[DFT-PBEsol] SrRu2As2 [I4/mmm], r2SCAN structure: ballistic conductance per area (across the (001) plane) = 0.307 ×10¹⁵ S/m², ballistic conductance per area (across the (100) plane) = 0.321 ×10¹⁵ S/m², ballistic conductance per area (across the (110) plane) = 0.309 ×10¹⁵ S/m², ballistic conductance per area (across the (101) plane) = 0.330 ×10¹⁵ S/m², ballistic conductance per area (across the (111) plane) = 0.314 ×10¹⁵ S/m²
[DFT-PBEsol] Ag₃Pt [Pm3̄m, no. 221] (remark: not checked against measurements): ballistic conductance per area (across the (001) plane) = 0.736 ×10¹⁵ S/m², ballistic conductance per area (across the (110) plane) = 0.795 ×10¹⁵ S/m², ballistic conductance per area (across the (111) plane) = 0.779 ×10¹⁵ S/m², ballistic conductance per area (mean over all planes) = 0.770 ×10¹⁵ S/m²
[DFT-PBEsol] BiIn [P4/nmm, no. 129], r2SCAN-relaxed structure (remark: without dispersion, so weakly bound layers or chains may lie too far apart): ballistic conductance per area (across the (001) plane) = 0.198 ×10¹⁵ S/m², ballistic conductance per area (across the (100) plane) = 0.240 ×10¹⁵ S/m², ballistic conductance per area (across the (110) plane) = 0.257 ×10¹⁵ S/m², ballistic conductance per area (across the (101) plane) = 0.232 ×10¹⁵ S/m², ballistic conductance per area (across the (111) plane) = 0.253 ×10¹⁵ S/m²
[DFT-HSE06] AuCd-type PtMo (remark: not checked against measurements): ballistic conductance per area (across the (111) plane) = 0.773 ×10¹⁵ S/m², ballistic conductance per area (mean over all planes) = 0.677 ×10¹⁵ S/m²
[r²SCAN+SOC] antiperovskite La3InN [Pm-3m], r2SCAN structure (remark: without dispersion, so weakly bound layers or chains may lie too far apart): ballistic conductance per area (across the (001) plane) = 0.283 ×10¹⁵ S/m², ballistic conductance per area (across the (110) plane) = 0.301 ×10¹⁵ S/m², ballistic conductance per area (across the (111) plane) = 0.311 ×10¹⁵ S/m²
[r²SCAN+SOC] NiAs-type RhTe, r2SCAN-relaxed structure: ballistic conductance per area (across the (0001) plane) = 0.833 ×10¹⁵ S/m², ballistic conductance per area (across the (10-10) plane) = 0.627 ×10¹⁵ S/m², ballistic conductance per area (across the (11-20) plane) = 0.641 ×10¹⁵ S/m², ballistic conductance per area (across the (10-11) plane) = 0.672 ×10¹⁵ S/m²
[LAK] hexagonal Pd₂Si (remark: not checked against measurements): ballistic conductance per area (across the (0001) plane) = 0.486 ×10¹⁵ S/m², ballistic conductance per area (across the (10-10) plane) = 0.368 ×10¹⁵ S/m², ballistic conductance per area (across the (11-20) plane) = 0.377 ×10¹⁵ S/m², ballistic conductance per area (across the (10-11) plane) = 0.448 ×10¹⁵ S/m², ballistic conductance per area (mean over all planes) = 0.409 ×10¹⁵ S/m²
[DFT-PBEsol] LuNiSi2 [Cmcm], r2SCAN structure, axes a < c < b: ballistic conductance per area (across the (001) plane) = 0.593 ×10¹⁵ S/m², ballistic conductance per area (across the (100) plane) = 0.575 ×10¹⁵ S/m², ballistic conductance per area (across the (010) plane) = 0.450 ×10¹⁵ S/m², ballistic conductance per area (across the (110) plane) = 0.574 ×10¹⁵ S/m², ballistic conductance per area (across the (101) plane) = 0.576 ×10¹⁵ S/m², ballistic conductance per area (across the (011) plane) = 0.590 ×10¹⁵ S/m²
[DFT-PBEsol] CsCl-type RuSi [Pm3̄m, no. 221] (remark: not checked against measurements): ballistic conductance per area (across the (001) plane) = 0.452 ×10¹⁵ S/m², ballistic conductance per area (across the (110) plane) = 0.449 ×10¹⁵ S/m², ballistic conductance per area (across the (111) plane) = 0.453 ×10¹⁵ S/m², ballistic conductance per area (mean over all planes) = 0.450 ×10¹⁵ S/m²
[LAK] Hg₂Na₃ [P4₂/mnm, no. 136], r2SCAN-relaxed structure: ballistic conductance per area (across the (001) plane) = 0.349 ×10¹⁵ S/m², ballistic conductance per area (across the (100) plane) = 0.239 ×10¹⁵ S/m², ballistic conductance per area (across the (110) plane) = 0.240 ×10¹⁵ S/m², ballistic conductance per area (across the (101) plane) = 0.328 ×10¹⁵ S/m², ballistic conductance per area (across the (111) plane) = 0.308 ×10¹⁵ S/m²
[DFT-r2SCAN] B32 InLi, r2SCAN-relaxed structure (remark: the lattice has imaginary phonons at 295 K in one or more functionals): ballistic conductance per area (across the (001) plane) = 0.156 ×10¹⁵ S/m², ballistic conductance per area (across the (110) plane) = 0.156 ×10¹⁵ S/m², ballistic conductance per area (across the (111) plane) = 0.154 ×10¹⁵ S/m²
[DFT-PBEsol] skutterudite Os₄LaAs₁₂, r2SCAN-relaxed structure: ballistic conductance per area (across the (001) plane) = 0.237 ×10¹⁵ S/m², ballistic conductance per area (across the (110) plane) = 0.242 ×10¹⁵ S/m², ballistic conductance per area (across the (111) plane) = 0.252 ×10¹⁵ S/m²